Calculated properties

SnSiO4 in Cmmm, -2% biaxial strain in the (001) plane
functional: PBE
strain-induced change in total energy: 10.24 meV/atom
average in-plane stress (tensile positive): -8.312 GPa

Mg$_2$PCl in R3m
functional: HSE06@PBE
calculated minimum vertical band gap: 1.028 eV

Ti$_3$Mo$_3$Co$_7$ in R3m
functional: LDA
mean atomic volume: 12.0 Å3/atom

AlN (aluminum nitride) in Fm-3m, +2% uniaxial strain along [111]
functional: SevenNet-l3i5 (machine-learned potential)
minimum optical phonon frequency ω$_{min}$ at the Γ point (imaginary modes negative): 360.1 1/cm